Computed values

When the Ni_Co defect in CoWP (space group Pnma) (1 in 8) is calculated with DFT (r2SCAN) (remark: doubtful: it includes the strain energy of another functional's geometry), the energy of substitution is 0.20 eV.

When the B_C defect in ScTaCO (space group P-6m2) (1 in 8) is calculated with DFT (PBEsol), the energy of substitution is 1.36 eV.

When the Sn_As defect in ZnSiAsBi (space group R3m) (1 in 7) is calculated with DFT (PBE) (remark: doubtful: it includes the strain energy of another functional's geometry), the energy of substitution is 1.35 eV.

We ran DFT (LDA) on the Mg_In defect in Sc2InN3 (space group P-3m1) (under +3% of biaxial strain in the (0001) plane ({111} on the underlying cubic axes), 1 in 4) and found that its energy of substitution is -1.11 eV.

When the Se_S defect in ZrSiS (space group P4/nmm) (1 in 8) is calculated with DFT (PBE), the energy of substitution is 0.52 eV.

We ran DFT (PBE) on Mg substituting for Al in InAlO3 (space group P63/mmc) (1 in 6) and found that its energy of substitution is 2.56 eV.

When the B_C defect in Ta2GaC MAX phase (1 in 8) is calculated with DFT (PBEsol) (remark: doubtful), the energy of substitution is 0.14 eV.

We ran BLYP on the Ba_Cs defect in CsAgF3 (space group I4/mcm) (1 in 6) (remark: doubtful: it includes the strain energy of another functional's geometry) and found that its energy of substitution is -4.43 eV.